Simulation summary

crystal	space group	method	result
Sc-Hf-Au compound ScHfAu6	C2/m	r²SCAN	modulus of the hafnium nuclear quadrupole coupling e²Qq/h 612 MHz; highest Hf NQR frequency 130 MHz
AgHgRhCl6 (silver mercury rhodium chloride)	P-31c	r²SCAN	modulus of the chlorine nuclear quadrupole coupling e²Qq/h 33.9 MHz; highest Cl NQR frequency 19.1 MHz
LiGd2IrO6	P21/c	r²SCAN	modulus of the gadolinium nuclear quadrupole coupling e²Qq/h 434 MHz; highest Gd NQR frequency 224 MHz
HgCrIO6	P312	r²SCAN	modulus of the iodine nuclear quadrupole coupling e²Qq/h 69.6 MHz; highest I NQR frequency 20.9 MHz; Vzz at the O nucleus 13.3 ×10²¹ V/m²; asymmetry parameter η of the O EFG tensor 0.65; modulus of the oxygen nuclear quadrupole coupling e²Qq/h 8.22 MHz; highest O NQR frequency 2.30 MHz
VSe4Br	C2/c	r2SCAN+rVV10	modulus of the bromine nuclear quadrupole coupling e²Qq/h 149 MHz; highest Br NQR frequency 74.9 MHz
Ti4AuGeN2	P-6m2	r²SCAN	modulus of the nitrogen nuclear quadrupole coupling e²Qq/h 0.070 MHz; highest N NQR frequency 0.053 MHz
ScCoGe	P-62m	r²SCAN	modulus of the cobalt nuclear quadrupole coupling e²Qq/h 56.3 MHz; highest Co NQR frequency 11.3 MHz
Hf2CoRh	P4/mmm	r²SCAN	modulus of the cobalt nuclear quadrupole coupling e²Qq/h 16.9 MHz; highest Co NQR frequency 3.62 MHz; Vzz at the Rh nucleus 3.61 ×10²¹ V/m²; asymmetry parameter η of the Rh EFG tensor 0.00
RbNaPdSb2 (rubidium sodium palladium antimonide)	Cmcm	r2SCAN+rVV10	modulus of the sodium nuclear quadrupole coupling e²Qq/h 1.45 MHz; highest Na NQR frequency 0.743 MHz; Vzz at the Pd nucleus -4.39 ×10²¹ V/m²; asymmetry parameter η of the Pd EFG tensor 0.64; modulus of the palladium nuclear quadrupole coupling e²Qq/h 70.1 MHz; highest Pd NQR frequency 19.7 MHz
InGaTeO6	P-31c	r²SCAN	modulus of the gallium nuclear quadrupole coupling e²Qq/h 9.08 MHz; highest Ga NQR frequency 4.54 MHz; Vzz at the Te nucleus 2.82 ×10²¹ V/m²; asymmetry parameter η of the Te EFG tensor 0.00; Vzz at the O nucleus -11.2 ×10²¹ V/m²; asymmetry parameter η of the O EFG tensor 0.85
C8H7KO2S	P21/c	r2SCAN+rVV10	modulus of the sulfur nuclear quadrupole coupling e²Qq/h 28.6 MHz; highest S NQR frequency 16.2 MHz
KAlTe2 (potassium aluminum telluride)	I4/mcm	r2SCAN+rVV10	modulus of the aluminum nuclear quadrupole coupling e²Qq/h 1.80 MHz; highest Al NQR frequency 0.541 MHz; Vzz at the Te nucleus -26.3 ×10²¹ V/m²; asymmetry parameter η of the Te EFG tensor 0.65